Crystal & Case & Method & Remark & Thermochemical threshold energy at 0 K [eV] \\
\hline
electron-impact dissociative attachment of CCl2Br gas forming CCl2 and Br⁻ & - & CCSD(T)//ωB97X-D3(BJ) & not checked against measurements & -1.14 \\
gas-phase negative ion formation via e⁻ + S(O)H → SH⁻ + O & - & CCSD(T)//ωB97X-D3(BJ) & not checked against measurements & 1.85 \\
the gas-phase dissociative ionization e⁻ + SiH3OO → O2⁺ + SiH3 + 2 e⁻ & parent molecule: silylperoxyl radical & B2GP-PLYP-D3(BJ)//ωB97X-D3(BJ) & not checked against measurements & 14.16 \\
e + CH2SiH3 → H + SiH2CH2+ + 2e (dissociative ionization, gas phase) & parent molecule: silylmethyl radical & B2GP-PLYP-D3(BJ)//ωB97X-D3(BJ) & not checked against measurements & 10.95 \\
gas-phase dissociative ionization e⁻ + nPrOH → nPr + OH⁺ + 2 e⁻ & parent molecule: 1-propanol & ωB97M-V//ωB97X-D3(BJ) & - & 16.95 \\
the gas-phase dissociative electron attachment e⁻ + Te(CF3)Cl → Te(CF3)⁻ + Cl & - & r2SCAN-D4//ωB97X-D3(BJ) & not checked against measurements & 0.03 \\
process SiCl2(OSiH3)(g) + e⁻ → SiCl2(g) + SiH3O⁺(g, rearranged) + 2e⁻ & - & PBE0-D3(BJ)//ωB97X-D3(BJ) & not checked against measurements & 10.07 \\
the gas-phase dissociative electron attachment e⁻ + SnMe3(SiMe3) → SnMe2(SiMe3)⁻ + CH3 & - & B2GP-PLYP-D3(BJ)//ωB97X-D3(BJ) & not checked against measurements & 1.19 \\